At the HSE level, TiCrFeGa in #216 shows a theoretical smallest direct gap of 1.92 eV. At the r2SCAN+rVV10 level, Sr8AsP5 in #82 shows an average atomic basin volume of strontium from Bader analysis of 19.9 Å3, an average atomic basin volume of arsenic from Bader analysis of 40.9 Å3 and an average atomic basin volume of phosphorus from Bader analysis of 39.1 Å3. According to r2SCAN+U, Rb3Li2NpCl9 in P-3m1 has an EFG Vzz (Li) of 0.108 ×10²¹ V/m², a ηQ(Li) of 0.00, a magnitude of e²qQ/h at the Li site of 0.104 MHz and a highest NQR transition frequency for Li of 0.052 MHz. According to r²SCAN, CaMgPt2Al2 in P-3m1 has a bulk elastic modulus of 80 GPa.